Simulation summary

Formula  Space group  System  expt.  Functional  Remark  Result
wurtzite MgO  P63mc  +1.8% shear strain between [1-100] and [0001]  unstrained MgO (cubic, Fm-3m): static permittivity 9.6  DFT (PBE)  -  static relative permittivity 6
AlInO$_3$  #155  -  -  DFT (PBEsol)  doubtful  reciprocal of the direction-averaged inverse hole effective mass 1.732 m₀
Ni4GeSi3  Pm  +0.8% biaxial strain in the (001) plane  -  DFT (PBE)  -  a-axis lattice constant 5.292 Å; lattice parameter b 3.402 Å; unit-cell parameter c 5.644 Å; theoretical density 6.401 g/cc; ⟨d$_{NN}$⟩ 2.309 Å; minimum distance from Si to its nearest neighbors 2.286 Å
cubic diamond (carbon)  -  -  band gap 5.5 eV (diamond, 300 K)  GW (G0W0 from PBE)  -  calculated band gap 5.6 eV
Al$_2$CoRh  #123  -0.75% [100] uniaxial strain  -  MACE-MPA-0 (machine-learned potential)  -  volume 13 Å³ per atom
NiPtIr$_2$Si$_4$  #6  biaxial ε$_∥$ = -1%, (100) plane  -  SevenNet-0 (machine-learned potential)  -  volume 14 Å³ per atom
In$_4$AsPSb$_2$  #6  -  -  DFT (PBE)  -  minimum distance from In to its nearest neighbors 2.592 Å; longest In–neighbour distance in the first coordination sphere 2.875 Å
TiSiO4  P-3m1  -  -  DFT (PBE)  -  reciprocal of the direction-averaged inverse hole effective mass 1.165 m₀
GeFe$_2$O$_4$  #227  +0.8% [111] uniaxial strain  -  DFT (PBE)  -  total magnetic moment per atom 1.1 μB/atom
AlH3  R-3c  +1% uniaxial strain along [0001]  -  r2SCAN meta-GGA  without LO-TO splitting  highest optical phonon frequency at Γ 2049 cm^-1
Hg$_2$SrNa  #225  -  -  r2SCAN meta-GGA  -  near-Fermi-level density of states (DOS, window half-width ≈ 0.2 eV) 0.825 states/eV per atom; Fermi velocity averaged over the Fermi surface 5.833 10⁵ m/s
TiAlPbLaO$_6$  #216  -  -  DFT (PBEsol)  -  a-axis lattice constant 7.692 Å; theoretical density 7.545 g/cc; ⟨d$_{NN}$⟩ 2.068 Å
ordered PtGe$_{0.5}$Si$_{0.5}$  #26  biaxial ε$_∥$ = -1%, (001) plane  -  revTPSS  -  near-Fermi-level density of states (DOS, window half-width ≈ 0.2 eV) 0.230 states/eV per atom
YAlO$_3$ (yttrium orthoaluminate)  #140  -  -  DFT (PBE)  doubtful  reciprocal of the direction-averaged inverse hole effective mass 0.987 m₀
Ga$_2$Se$_2$Te  -  sheet, using the Sb$_2$Se$_2$Te cell parameters  -  CHGNet 0.3.0 (machine-learned potential)  -  lowest optical-branch frequency at the BZ center (negative for an imaginary mode) -91.30 cm^-1
SnPdNi$_2$  #225  -  -  DFT (PBEsol)  without LO-TO splitting  highest optical phonon frequency at Γ 225 cm^-1